Relaxed structures from a DFT study of the reaction O-H* + O-AlMeCl* → (O)2AlCl* + CH4 (later ligand exchange; following O-H* + AlMe2Cl → O-AlMeCl* + CH4; the grafted Al is bonded to one O and one OH of the surface) on hydroxylated hexagonal La2O3(0001), with 10.0 OH per nm²

They can include metastable forms and reference structures, such as a clean host or a free molecule. Learned potentials proposed many of the starting structures, and made any amorphous part.

A slab (AlCClH14La36O60), relaxed in r2SCAN+rVV10 with the first 45 atoms held:
113
Lattice="11.7859 0 0 -5.893 10.2069 0 0 0 27.5" pbc="T T F"
O 1.963 1.134 6
O 5.891 1.134 6
O 9.82 1.134 6
O -0.001 4.536 6
O 3.927 4.536 6
O 7.856 4.536 6
O -1.966 7.938 6
O 1.963 7.938 6
O 5.891 7.938 6
La -0.001 2.267 6.603
La 3.928 2.267 6.603
La 7.856 2.267 6.603
La -1.965 5.67 6.603
La 1.963 5.67 6.603
La 5.892 5.67 6.603
La -3.93 9.072 6.603
La -0.001 9.072 6.603
La 3.928 9.072 6.603
O 3.926 0 8.106
O 7.855 0 8.106
O 11.784 0 8.106
O 1.962 3.402 8.106
O 5.891 3.402 8.106
O 9.82 3.402 8.106
O -0.002 6.805 8.106
O 3.926 6.805 8.106
O 7.855 6.805 8.106
La 1.96 1.131 9.585
La 5.888 1.131 9.585
La 9.817 1.131 9.585
La -0.005 4.533 9.585
La 3.924 4.533 9.585
La 7.853 4.533 9.585
La -1.969 7.936 9.585
La 1.96 7.936 9.585
La 5.888 7.936 9.585
O -0.004 2.265 10.241
O 3.924 2.265 10.241
O 7.853 2.265 10.241
O -1.968 5.668 10.241
O 1.96 5.668 10.241
O 5.889 5.668 10.241
O -3.933 9.07 10.241
O -0.004 9.07 10.241
O 3.924 9.07 10.241
O 5.903 1.046 12.027
O 1.882 1.179 12.041
O 9.889 1.156 12.045
O 5.89 7.928 11.967
O 3.997 4.584 12.074
O 7.815 4.577 12.105
O -1.956 7.905 12.122
O 1.903 7.88 12.118
O -0.012 4.558 12.274
La 3.915 2.231 12.675
La 7.882 2.224 12.674
La 2.052 5.631 12.747
La 5.895 5.773 12.734
La -0.015 9.063 12.651
La 3.953 9.073 12.75
La -0.003 2.241 12.816
La -2.048 5.652 12.771
La -3.998 9.114 12.751
O 5.926 2.834 14.149
O 5.734 9.84 14.241
O 9.292 3.174 14.347
O 2.59 3.277 14.335
O 4.014 7.144 14.322
O -4.043 7.329 14.344
O 8.127 0.14 14.436
O 3.666 0.287 14.374
H 5.907 3.683 14.661
O -0.048 8.65 14.994
O 1.643 5.868 15.113
O 5.953 5.216 15.241
O -1.757 5.8 15.163
O 0.113 2.322 15.349
La 5.872 0.803 15.638
La 9.852 1.293 15.735
La 5.883 7.836 15.737
La 3.724 4.749 15.802
La 2.207 1.44 15.905
La 8.1 4.567 15.903
La -2.105 8.013 15.95
La 1.983 7.991 15.914
La -0.002 4.599 16.145
O 4.404 2.54 16.648
O 7.611 2.2 16.721
O -4.355 9.466 16.805
O 3.994 9.406 16.927
O 7.9 6.62 17.259
O 3.853 6.681 17.32
O -0.024 6.887 17.276
O -1.511 9.935 17.318
O -1.822 3.531 17.377
O 1.924 3.654 17.37
H 4.522 2.374 17.595
H 7.388 2.204 17.662
H 4.055 8.848 17.709
H -3.995 9.341 17.69
O 1.134 9.639 17.757
H 1.918 10.082 18.093
H 7.871 6.666 18.219
H -0.003 7.014 18.23
H 9.724 3.341 18.287
H 2.2 3.591 18.289
H 3.812 6.518 18.266
Al -0.435 9.805 18.662
Cl 5.757 1.643 19.534
H -1.368 7.647 19.777
C -0.781 8.515 20.099
H 0.138 8.129 20.554
H -1.345 8.986 20.91

A slab (AlClH10La36O60), relaxed in r2SCAN+rVV10 with the first 45 atoms held:
108
Lattice="11.7859 0 0 -5.893 10.2069 0 0 0 27.5" pbc="T T F"
O 1.963 1.134 6
O 5.891 1.134 6
O 9.82 1.134 6
O -0.001 4.536 6
O 3.927 4.536 6
O 7.856 4.536 6
O -1.966 7.938 6
O 1.963 7.938 6
O 5.891 7.938 6
La -0.001 2.267 6.603
La 3.928 2.267 6.603
La 7.856 2.267 6.603
La -1.965 5.67 6.603
La 1.963 5.67 6.603
La 5.892 5.67 6.603
La -3.93 9.072 6.603
La -0.001 9.072 6.603
La 3.928 9.072 6.603
O 3.926 0 8.106
O 7.855 0 8.106
O 11.784 0 8.106
O 1.962 3.402 8.106
O 5.891 3.402 8.106
O 9.82 3.402 8.106
O -0.002 6.805 8.106
O 3.926 6.805 8.106
O 7.855 6.805 8.106
La 1.96 1.131 9.585
La 5.888 1.131 9.585
La 9.817 1.131 9.585
La -0.005 4.533 9.585
La 3.924 4.533 9.585
La 7.853 4.533 9.585
La -1.969 7.936 9.585
La 1.96 7.936 9.585
La 5.888 7.936 9.585
O -0.004 2.265 10.241
O 3.924 2.265 10.241
O 7.853 2.265 10.241
O -1.968 5.668 10.241
O 1.96 5.668 10.241
O 5.889 5.668 10.241
O -3.933 9.07 10.241
O -0.004 9.07 10.241
O 3.924 9.07 10.241
O 5.888 7.924 11.94
O 5.887 1.051 12.015
O 1.902 1.176 12.033
O 9.876 1.178 12.035
O 3.986 4.564 12.091
O 7.789 4.564 12.088
O -1.935 7.891 12.132
O 1.932 7.893 12.134
O -0.004 4.573 12.345
La 3.922 2.225 12.684
La 7.853 2.224 12.685
La -3.999 9.097 12.727
La -0.004 9.066 12.664
La 3.995 9.099 12.729
La -0.004 2.229 12.779
La -2.082 5.644 12.771
La 2.071 5.645 12.771
La 5.889 5.785 12.753
O 5.884 2.761 14.221
O 5.905 9.858 14.191
O -4.071 7.189 14.266
O 4.068 7.207 14.27
O 3.612 0.154 14.399
O 8.163 0.167 14.4
O 2.534 3.24 14.351
O 9.23 3.247 14.354
H 5.887 3.631 14.695
O -0.001 8.58 14.979
O -1.719 5.847 15.182
O 1.719 5.842 15.182
O -0.015 2.323 15.277
O 5.884 5.171 15.276
La 5.887 0.727 15.789
La 2.039 1.35 15.773
La 9.713 1.365 15.792
La 5.892 7.808 15.771
La -2.156 8.065 15.809
La 2.156 8.064 15.808
La 3.699 4.628 15.914
La 8.074 4.643 15.908
La -0.003 4.549 15.984
O 4.224 2.326 16.753
O 7.528 2.348 16.755
O -4.263 9.418 16.813
O 4.264 9.422 16.801
O 3.896 6.647 17.24
O 7.884 6.649 17.243
O -1.805 3.595 17.363
O 1.787 3.6 17.368
O -1.367 9.644 17.415
O 1.371 9.659 17.405
O 0.02 7.168 17.634
H 4.172 2.03 17.67
H 7.579 2.068 17.676
H -3.831 9.327 17.671
H 3.848 9.319 17.665
H -3.879 6.834 18.185
H 3.868 6.817 18.185
Al 0.008 8.92 18.195
H -1.967 3.487 18.304
H 1.96 3.47 18.304
H 0.035 6.619 18.425
Cl 0.014 8.807 20.344

A slab (AlClH10La36O60), relaxed in r2SCAN+rVV10 with the first 45 atoms held:
108
Lattice="11.7859 0 0 -5.893 10.2069 0 0 0 27.5" pbc="T T F"
O 1.963 1.134 6
O 5.891 1.134 6
O 9.82 1.134 6
O -0.001 4.536 6
O 3.927 4.536 6
O 7.856 4.536 6
O -1.966 7.938 6
O 1.963 7.938 6
O 5.891 7.938 6
La -0.001 2.267 6.603
La 3.928 2.267 6.603
La 7.856 2.267 6.603
La -1.965 5.67 6.603
La 1.963 5.67 6.603
La 5.892 5.67 6.603
La -3.93 9.072 6.603
La -0.001 9.072 6.603
La 3.928 9.072 6.603
O 3.926 0 8.106
O 7.855 0 8.106
O 11.784 0 8.106
O 1.962 3.402 8.106
O 5.891 3.402 8.106
O 9.82 3.402 8.106
O -0.002 6.805 8.106
O 3.926 6.805 8.106
O 7.855 6.805 8.106
La 1.96 1.131 9.585
La 5.888 1.131 9.585
La 9.817 1.131 9.585
La -0.005 4.533 9.585
La 3.924 4.533 9.585
La 7.853 4.533 9.585
La -1.969 7.936 9.585
La 1.96 7.936 9.585
La 5.888 7.936 9.585
O -0.004 2.265 10.241
O 3.924 2.265 10.241
O 7.853 2.265 10.241
O -1.968 5.668 10.241
O 1.96 5.668 10.241
O 5.889 5.668 10.241
O -3.933 9.07 10.241
O -0.004 9.07 10.241
O 3.924 9.07 10.241
O 5.892 1.032 11.998
O 1.896 1.189 12.042
O 9.881 1.185 12.038
O 5.89 7.955 11.959
O 3.993 4.576 12.092
O 7.778 4.559 12.1
O -0.006 4.566 12.212
O -1.943 7.877 12.164
O 1.935 7.872 12.163
La 3.937 2.212 12.681
La 7.842 2.201 12.68
La -3.991 9.119 12.739
La -0.004 9.058 12.66
La 3.985 9.117 12.737
La -0.004 2.26 12.796
La -2.061 5.605 12.758
La 2.044 5.599 12.766
La 5.892 5.804 12.751
O 5.895 10.014 14.233
O 5.887 2.682 14.271
O 2.612 3.236 14.326
O 9.162 3.183 14.337
O -4.121 7.229 14.278
O 4.075 7.256 14.333
O 8.227 0.104 14.43
O 3.636 0.185 14.398
H 5.87 3.581 14.688
O 0.03 8.666 14.984
O -1.756 5.765 15.14
O 5.876 5.135 15.236
O 1.715 5.819 15.179
O 0.003 2.535 15.325
La 1.97 1.407 15.743
La 9.829 1.379 15.732
La 5.811 0.709 15.834
La 5.92 7.81 15.801
La -2.13 7.999 15.791
La 2.164 8.019 15.763
La 3.697 4.607 15.9
La 8.053 4.567 15.877
La -0.03 4.836 16.408
O 7.555 2.188 16.777
O 4.212 2.304 16.782
O -4.253 9.441 16.811
O 4.174 9.429 16.85
O 7.845 6.609 17.197
O 3.914 6.652 17.257
O -1.922 3.562 17.418
O 1.855 3.594 17.419
O -0.19 7.029 17.382
O -1.39 9.57 17.439
H -3.699 9.395 17.602
H 4.101 2.037 17.702
H 7.707 2.231 17.726
H 4.132 9.06 17.736
O 1.295 9.411 17.722
H -3.839 6.792 18.135
H 3.808 6.66 18.212
Al -0.224 8.541 18.233
H 2.097 3.458 18.339
H 9.75 3.52 18.371
H 1.852 9.822 18.385
Cl -0.23 8.493 20.382

A slab (AlClH10La36O60), relaxed in r2SCAN+rVV10 with the first 45 atoms held:
108
Lattice="11.7859 0 0 -5.893 10.2069 0 0 0 27.5" pbc="T T F"
O 1.963 1.134 6
O 5.891 1.134 6
O 9.82 1.134 6
O -0.001 4.536 6
O 3.927 4.536 6
O 7.856 4.536 6
O -1.966 7.938 6
O 1.963 7.938 6
O 5.891 7.938 6
La -0.001 2.267 6.603
La 3.928 2.267 6.603
La 7.856 2.267 6.603
La -1.965 5.67 6.603
La 1.963 5.67 6.603
La 5.892 5.67 6.603
La -3.93 9.072 6.603
La -0.001 9.072 6.603
La 3.928 9.072 6.603
O 3.926 0 8.106
O 7.855 0 8.106
O 11.784 0 8.106
O 1.962 3.402 8.106
O 5.891 3.402 8.106
O 9.82 3.402 8.106
O -0.002 6.805 8.106
O 3.926 6.805 8.106
O 7.855 6.805 8.106
La 1.96 1.131 9.585
La 5.888 1.131 9.585
La 9.817 1.131 9.585
La -0.005 4.533 9.585
La 3.924 4.533 9.585
La 7.853 4.533 9.585
La -1.969 7.936 9.585
La 1.96 7.936 9.585
La 5.888 7.936 9.585
O -0.004 2.265 10.241
O 3.924 2.265 10.241
O 7.853 2.265 10.241
O -1.968 5.668 10.241
O 1.96 5.668 10.241
O 5.889 5.668 10.241
O -3.933 9.07 10.241
O -0.004 9.07 10.241
O 3.924 9.07 10.241
O 1.909 1.141 12.016
O 9.887 1.216 12.044
O 7.778 4.592 12.041
O 5.845 7.926 11.972
O 5.898 1.042 12.052
O 3.954 4.572 12.106
O -1.9 7.848 12.099
O 1.949 7.9 12.155
O 0.011 4.579 12.3
La 3.897 2.199 12.684
La 7.858 2.267 12.695
La 5.903 5.765 12.733
La -3.933 9.04 12.721
La -0.024 9.057 12.674
La 3.975 9.157 12.731
La 0.031 2.246 12.761
La -2.081 5.628 12.792
La 2.051 5.635 12.784
O 5.804 2.857 14.194
O 7.666 7.069 14.234
O -5.641 9.878 14.204
O 3.707 0.001 14.338
O 8.152 0.42 14.414
O 2.521 3.097 14.382
O 9.037 3.406 14.421
O 3.99 7.577 14.473
H 5.864 3.747 14.655
O 0.161 8.693 15.049
O -0.21 2.443 15.189
O 1.86 5.701 15.215
O -1.657 5.969 15.164
O 5.759 5.199 15.252
La 5.963 0.873 15.616
La 1.736 1.143 15.666
La 5.895 7.854 15.721
La 9.594 1.507 15.94
La 8.03 4.868 15.895
La 3.703 4.27 16.041
La 2.121 7.876 15.983
La -1.892 8.116 16.022
La -0.004 4.603 16.123
O 7.304 2.608 16.742
O 4.121 1.947 16.822
O 5.407 10.083 16.911
O 3.998 6.687 17.229
O -3.937 6.92 17.22
O 0.083 6.878 17.318
O -3.287 9.824 17.254
O 2.054 10.009 17.334
O 1.709 3.393 17.368
O -1.936 3.685 17.388
H 7.273 2.468 17.694
O -0.708 9.78 17.782
H 5.62 10.053 17.85
Al 3.793 0.664 17.982
H -3.928 7.478 18.006
H 0.229 9.784 18.032
H 1.958 3.077 18.244
H 4.1 6.695 18.185
H 2.356 10.072 18.246
H -2.053 3.696 18.341
H 0.055 7.063 18.261
Cl 3.392 1.424 19.952

A slab (AlClH10La36O60), relaxed in r2SCAN+rVV10 with the first 45 atoms held:
108
Lattice="11.7859 0 0 -5.893 10.2069 0 0 0 27.5" pbc="T T F"
O 1.963 1.134 6
O 5.892 1.134 6
O 9.82 1.134 6
O -0.001 4.536 6
O 3.927 4.536 6
O 7.856 4.536 6
O -1.966 7.938 6
O 1.963 7.938 6
O 5.892 7.938 6
La -0.001 2.267 6.603
La 3.928 2.267 6.603
La 7.856 2.267 6.603
La -1.965 5.67 6.603
La 1.963 5.67 6.603
La 5.892 5.67 6.603
La -3.93 9.072 6.603
La -0.001 9.072 6.603
La 3.928 9.072 6.603
O 3.926 0 8.106
O 7.855 0 8.106
O 11.784 0 8.106
O 1.962 3.402 8.106
O 5.891 3.402 8.106
O 9.82 3.402 8.106
O -0.002 6.805 8.106
O 3.926 6.805 8.106
O 7.855 6.805 8.106
La 1.96 1.131 9.585
La 5.888 1.131 9.585
La 9.817 1.131 9.585
La -0.005 4.533 9.585
La 3.924 4.533 9.585
La 7.853 4.533 9.585
La -1.969 7.936 9.585
La 1.96 7.936 9.585
La 5.888 7.936 9.585
O -0.004 2.265 10.241
O 3.924 2.265 10.241
O 7.853 2.265 10.241
O -1.968 5.668 10.241
O 1.96 5.668 10.241
O 5.889 5.668 10.241
O -3.933 9.07 10.241
O -0.004 9.07 10.241
O 3.924 9.07 10.241
O 5.89 7.933 11.942
O 5.89 1.044 12.009
O 1.902 1.183 12.035
O 9.874 1.179 12.033
O 3.991 4.566 12.088
O 7.79 4.565 12.093
O -1.945 7.89 12.141
O 1.926 7.884 12.14
O -0.003 4.573 12.309
La 3.932 2.221 12.685
La 7.849 2.22 12.681
La -4.004 9.107 12.729
La -0.007 9.061 12.667
La 3.988 9.1 12.724
La -0.004 2.235 12.776
La -2.075 5.636 12.769
La 2.071 5.635 12.771
La 5.889 5.792 12.757
O 5.899 2.73 14.236
O 5.854 9.914 14.196
O -4.095 7.227 14.275
O 4.076 7.192 14.267
O 8.167 0.128 14.397
O 3.613 0.156 14.395
O 2.581 3.24 14.356
O 9.222 3.22 14.35
H 5.89 3.608 14.694
O -0.014 8.556 14.981
O -1.746 5.817 15.18
O 1.713 5.834 15.19
O 0.021 2.385 15.283
O 5.897 5.155 15.267
La 9.776 1.341 15.738
La 5.893 0.701 15.807
La 2.061 1.372 15.781
La 5.883 7.802 15.789
La -2.18 8.048 15.798
La 2.158 8.06 15.789
La 3.712 4.63 15.915
La 8.071 4.594 15.922
La -0.008 4.588 16.066
O 4.259 2.331 16.76
O 7.579 2.274 16.762
O -4.277 9.425 16.797
O 4.241 9.419 16.819
O 3.911 6.644 17.239
O 7.857 6.634 17.23
O -1.811 3.602 17.394
O 1.819 3.586 17.379
O -1.394 9.639 17.404
O 1.342 9.561 17.432
H 7.644 1.989 17.681
H 4.192 2.051 17.681
O -0.134 7.105 17.652
H -3.835 9.338 17.651
H 3.78 9.336 17.663
H -3.893 6.807 18.175
H 3.876 6.85 18.177
Al -0.053 8.864 18.197
H 9.778 3.424 18.316
H 2.001 3.468 18.315
H -0.24 6.587 18.458
Cl -0.091 8.745 20.346

A slab (AlClH10La36O60), relaxed in r2SCAN+rVV10 with the first 45 atoms held:
108
Lattice="11.7859 0 0 -5.893 10.2069 0 0 0 27.5" pbc="T T F"
O 1.963 1.134 6
O 5.891 1.134 6
O 9.82 1.134 6
O -0.001 4.536 6
O 3.927 4.536 6
O 7.856 4.536 6
O -1.966 7.938 6
O 1.963 7.938 6
O 5.891 7.938 6
La -0.001 2.267 6.603
La 3.928 2.267 6.603
La 7.856 2.267 6.603
La -1.965 5.67 6.603
La 1.963 5.67 6.603
La 5.892 5.67 6.603
La -3.93 9.072 6.603
La -0.001 9.072 6.603
La 3.928 9.072 6.603
O 3.926 0 8.106
O 7.855 0 8.106
O 11.784 0 8.106
O 1.962 3.402 8.106
O 5.891 3.402 8.106
O 9.82 3.402 8.106
O -0.002 6.805 8.106
O 3.926 6.805 8.106
O 7.855 6.805 8.106
La 1.96 1.131 9.585
La 5.888 1.131 9.585
La 9.817 1.131 9.585
La -0.005 4.533 9.585
La 3.924 4.533 9.585
La 7.853 4.533 9.585
La -1.969 7.936 9.585
La 1.96 7.936 9.585
La 5.888 7.936 9.585
O -0.004 2.265 10.241
O 3.924 2.265 10.241
O 7.853 2.265 10.241
O -1.968 5.668 10.241
O 1.96 5.668 10.241
O 5.889 5.668 10.241
O -3.933 9.07 10.241
O -0.004 9.07 10.241
O 3.924 9.07 10.241
O 5.889 7.947 11.952
O 5.889 1.037 12.06
O 1.894 1.15 12.051
O 9.893 1.175 12.057
O 3.962 4.569 12.07
O 7.811 4.58 12.086
O -1.954 7.897 12.081
O 1.934 7.883 12.125
O -0.006 4.571 12.275
La -0.01 9.028 12.637
La 3.906 2.239 12.66
La 7.867 2.239 12.666
La 5.88 5.791 12.747
La 3.986 9.088 12.736
La 0.01 2.252 12.786
La 2.062 5.628 12.793
La -2.061 5.681 12.757
La -3.981 9.061 12.779
O 5.92 2.88 14.187
O 7.641 7.023 14.217
O 2.561 3.198 14.338
O 4.043 7.215 14.257
O 5.939 9.86 14.26
O 3.67 0.23 14.401
O 8.101 0.197 14.415
O 9.155 3.217 14.383
H 5.841 3.751 14.674
O -0.013 8.559 14.946
O 1.682 5.738 15.211
O -1.71 5.899 15.185
O -0.041 2.377 15.31
O 5.799 5.18 15.3
La 5.803 0.759 15.463
La 1.99 1.347 15.75
La 8.056 4.818 15.708
La 9.735 1.318 15.771
La 5.866 7.801 15.793
La 2.104 7.948 15.849
La 3.664 4.577 15.977
La -0.074 4.599 16.222
La -1.851 8.019 16.287
O 4.282 2.276 16.716
O 4.261 9.399 16.805
O -4.05 9.389 16.856
O 3.964 6.593 17.222
O 9.53 3.44 17.253
O 7.868 6.622 17.297
O 7.539 1.162 17.361
O 1.771 3.435 17.384
O -0.645 9.806 17.432
O -0.19 6.691 17.465
H 4.365 1.873 17.59
H 3.677 9.214 17.571
H -4.144 9.207 17.797
H 7.622 1.936 17.927
H 3.641 7.013 18.029
O 1.899 8.628 18.027
H 0.392 7.185 18.067
H 9.513 3.451 18.215
H 2.047 3.326 18.298
H 7.774 6.568 18.252
Al 0.856 9.953 18.326
Cl 6.539 0.612 20.283
